Crystal; Space group; Case; Method; Result; lab value
layered LiNiO₂; R-3m; +2.4% biaxial strain in the (0001) plane; DFT (PBEsol); "lattice constant a 2.926 angstrom; unit-cell edge length c 13.76 angstrom; mass density 4.768 g/cm3; ⟨d_NN⟩ 2.004 angstrom; shortest Ni–neighbor distance in the first coordination shell 1.963 angstrom; distance from Ni to its farthest first-shell neighbor 1.963 angstrom"; "unstrained LiNiO2 (hexagonal layered, R-3m): a = 2.885, c = 14.2 Å; unstrained LiNiO2 (layered, R-3m): density = 4.8 g/cm³ (theoretical (crystallographic) density)"
ZnGeO2; P4/nmm; -; rVV10; CBM effective mass 0.51 m_0; -
BaSnO₃; Pm-3m; on the lattice of BaPbO3; DFT-LDA; "⟨d_NN⟩ 2.302 angstrom; mean bond length between the Sn site and its 6 nearest neighbours 2.126 angstrom"; -
Ca3VCAs2; P-6m2; -; DFT (PBE); mean atomic volume 22.5 Å³ per atom; -